Computed values

DFT-PBEsol gives La4C4S3O (Cm) (remark: doubtful: the cell and its end members may not have kept one structure) an energy of mixing from LaCO and LaCS in the C2/m structure of 53.29 meV/atom.